Computed values

a-Ga-Zn-O (cation ratio Ga:Zn = 1:5), Zn atom (neighbours O at 1.86, 1.95, 1.96 and 2.10 Å; nearest metal Zn at 2.62 Å; 2.49 Å from the defect) at interstitial H (charge +1; as a hydroxyl; nearest metals Zn at 2.4 Å, Zn at 2.5 Å, Zn at 2.6 Å, Zn at 2.8 Å and Zn at 2.8 Å) by r2SCAN ΔSCF (remark: not checked against measurements; a learned potential made the glass; without the cell's charged background, about 0.2 eV higher per unit of positive charge) → Zn 2p XPS binding energy shift vs. the mean over Zn atoms in the defect-free film -0.33 eV